[DFT (PBEsol)] cubic BTO [Pm-3m, cubic], -4.5% equibiaxial strain in (001): elastic strain energy = 66.09 meV per atom, direction-averaged in-plane stress σ_ip (positive for tension) = -20.36 GPa
[PET-MAD-S 1.6 (machine-learned potential)] In5YN6 [P31m, trigonal]: elastic stiffness constant C44 = 47.50 GPa, Poisson's ratio (Hill) = 0.336, v_L (polycrystal) = 5.482 km/s, shear sound speed (polycrystalline) = 2.724 km/s, Debye temperature derived from elastic moduli = 361.1 K